Computed values

Formula & Space group & Case & Functional & Remark & Result \\
\hline
AgCu2Al3 & P2/m & (110) surface, 9.5 Å film & r2SCAN meta-GGA & - & surface energy per unit area 0.79 J m-2 \\
Ta2HfC3 & I4/mmm, tetragonal & neutral tantalum on the hafnium site, 30-atom cell, chemical potentials of the pure elements & DFT (PBE) & doubtful: it includes the strain energy of another functional's geometry & formation energy E_f 0.75 eV \\
TaNb4N5 & Amm2 & - & optB86b-vdW & - & average DOS within approximately ±0.4 eV of the Fermi level 0.145 states/eV per atom \\
MnCdSSe & R3m, rhombohedral & neutral selenium vacancy, supercell of 32 atoms & DFT (PBEsol) & - & mean outward relaxation of the nearest neighbours around the defect -0.206 angstrom; maximum host-atom displacement Δr_max 0.524 angstrom \\